1. YMn2Ge2 (space group I4/mmm), neutral interstitial germanium, relative to the pure elements, supercell of 25 atoms: PET-OMat-S (machine-learned potential) formation energy 3.40 eV
2. Mg6ZnAl (space group P-6m2), neutral vacancy on the zinc sublattice, relative to the pure elements, supercell of 48 atoms: MACE-MPA-0 (machine-learned potential) formation energy 0.93 eV
3. Cd3STe2 (space group Imm2), chlorine atom occupying a sulfur lattice site, 1 of 5 replaced: GGA-PBEsol substitution energy 0.58 eV
4. Mg5CdS6 (010) surface (space group C2/m), 16.6 Å thick layer: LDA calculated smallest direct gap 1.288 eV
5. Co2AlSi2 (space group P-3m1), germanium atom occupying a cobalt lattice site, 1 of 12 replaced: BLYP (remark: doubtful: it includes the strain energy of another functional's geometry) substitution energy 3.47 eV
6. RaAg2SiSe4 (001) surface (space group I222), 4.2 Å thick layer: HSE calculated band gap 2.96 eV
7. PtPdSi2 (010) surface (space group Pmc21), 12.0 Å thick layer: GGA-PBEsol work function 4.82 eV
8. Cu3AuAg6 (space group C2): EAM (force field) elastic Debye temperature 244.7 K
9. Pt4AuCu (space group P4/mmm), (101) surface, 10.7 Å film: vdW-DF3-opt1 work function 5.46 eV
10. K2Li3Br5 (010) surface (space group C2/m), 8.4 Å thick layer: HSE ionization energy 7.05 eV
11. MgLa2NbO6 (space group R-3): GGA-PBEsol density of states within about 0.2 eV of the Fermi level 0.485 states/eV per atom, shear modulus (Hill average) 50.00 GPa, Young's modulus (Hill average) 135.7 GPa, elastic constant C11 268.9 GPa, elastic constant C12 132.9 GPa, elastic constant C13 98.60 GPa
12. Ca2Pd6As3 (10-10) surface (space group P-62m), 12.6 Å thick layer: GGA-PBEsol surface energy 0.94 J/m²
13. MnAu4Ag (110) surface (space group P4/mmm), 9.5 Å thick layer: GGA-PBEsol (remark: not the ground state) work function 4.95 eV
14. Cu7Si (space group Fm-3m), germanium atom occupying a silicon lattice site, 1 of 4 replaced: GAM density of states within about 0.4 eV of the Fermi level 0.252 states/eV per atom
15. PdAuSnBi (space group P3m1), (11-20) surface, 4.3 Å film: r²SCAN mean distance to the nearest neighbour 2.685 Å, distance between the film's outermost nuclei 2.852 Å, shortest distance between two atoms 2.647 Å
16. ZrRuAl (space group P31m), neutral zirconium antisite on the aluminum site, relative to the pure elements, supercell of 27 atoms: PET-OMat-S (machine-learned potential) formation energy 0.97 eV
17. AuAsTe4 (010) surface (space group C2/m), 6.3 Å thick layer: BLYP ionization energy 4.57 eV
18. InSb3Se6 (space group P21/m), (010) surface, 8.2 Å film: LDA (remark: doubtful: it includes the strain energy of another functional's geometry) surface energy 0.40 J/m²
19. CdHgTe2 (space group P3121), neutral copper interstitial, relative to the pure elements, supercell of 36 atoms: LDA (remark: doubtful: it includes the strain energy of another functional's geometry) formation energy 0.99 eV
20. Zr2NiSi3 (space group Fmmm), neutral Si vacancy (site 2 of 2), 24-atom cell, from the pure elements: MS-PBEl (remark: doubtful: it includes the strain energy of another functional's geometry) formation energy 1.81 eV
21. La3CuAl3Si2 (space group P31m), antimony atom occupying a silicon lattice site, 1 of 6 replaced: r2SCAN+SOC (remark: doubtful: it includes the strain energy of another functional's geometry) substitution energy -0.62 eV
22. ZrSbSe (100) surface (space group Immm), 3.8 Å thick layer: LDA density of states within about 0.2 eV of the Fermi level 0.210 states/eV per atom
23. KBaSb (space group P63/mmc), (11-20) surface, 8.9 Å film: r²SCAN surface energy 0.46 J/m²
24. Li4SSe (101) surface (space group P4/mmm), 16.7 Å thick layer: WC (remark: doubtful: it includes the strain energy of another functional's geometry) surface energy 0.35 J/m²